Calculated properties

Within DFT-HSE06, a (100)-oriented Sr₂ZnPAs surface (Cmc2₁) (8.4 Å thick film) is found to have an E_vac − E_CBM of 2.2 eV.
Within DFT-r2SCAN, a freestanding sheet of NiBi₂F₈ is found to have an E_vac − E_CBM of 5.0 eV.
Within DFT-r2SCAN, a (11-20) film of MgLa2HfO6 (about 11 Å thick) is found to have an E_vac − E_CBM of 1.7 eV.
Within DFT-r2SCAN, a (101)-oriented Lu₂MoO₆ surface (I-42m) (3.9 Å thick film) is found to have an E_vac − E_CBM of 3.1 eV.
The (100) surface of AlB2P2As (I-4m2) (3.4 Å film) was studied in DFT-r2SCAN, where its E_vac − E_CBM equals 3.8 eV.
Within MS-B86bl, the (010) surface of SiGe (P21/m) (7.8 Å film, hydrogen-capped) is found to have an E_vac − E_CBM of 3.1 eV.
Within HISS+SOC, a (110)-oriented TlCuZrSe₃ surface (Cmcm) (11.0 Å thick film) is found to have an E_vac − E_CBM of 3.9 eV.
A freestanding sheet of AgGaP₂S₆ (C2) (thickness 1 layer) was studied in HSE06+D3, where its E_vac − E_CBM equals 4.0 eV.